crystal	symmetry	case	method	remark	result
orthorhombic ZrNiSi2	Pmn21, orthorhombic	-1.5% biaxial strain parallel to (010), zero out-of-plane strain	PBE	-	near-Fermi-level density of states (DOS, window half-width ≈ 0.2 eV) 0.292 states/eV per atom; E(ε) − E(0) 7.490 meV per atom; average in-plane stress (tensile positive) -5.758 GPa
tetragonal ordered Ba0.5Sr0.5PbO3	P4/mmm, tetragonal	-	rSCAN	doubtful	near-Fermi-level density of states (DOS, window half-width ≈ 0.2 eV) 0.078 states/eV per atom
tetragonal TaGeSi	I4mm, tetragonal	-	PBE	-	near-Fermi-level density of states (DOS, window half-width ≈ 0.2 eV) 0.276 states/eV per atom
hexagonal Nb2CO	P-6m2, hexagonal	[11-20], [1-100] shear strain component = +4.5%	PBE	-	near-Fermi-level density of states (DOS, window half-width ≈ 0.2 eV) 0.107 states/eV per atom; E(ε) − E(0) 10.37 meV per atom; tangential stress 6.663 GPa
calcite-type TiBO3	-	-	PBE	-	near-Fermi-level density of states (DOS, window half-width ≈ 0.2 eV) 0.618 states/eV per atom; spin polarization near E_F 100 %; largest on-site spin moment 0.924 Bohr magnetons
monoclinic TiPt2IrSi4	Pm, monoclinic	-	PBEsol	doubtful	near-Fermi-level density of states (DOS, window half-width ≈ 0.2 eV) 0.356 states/eV per atom
antifluorite Mg2Pb	-	-	LDA	doubtful: the k-mesh, or the interpolation on it, may be too coarse	near-Fermi-level density of states (DOS, window half-width ≈ 0.2 eV) 0.114 states/eV per atom
MnP-type NiSi	-	[010], [100] shear strain component = +3%	optB88-vdW	-	near-Fermi-level density of states (DOS, window half-width ≈ 0.2 eV) 0.264 states/eV per atom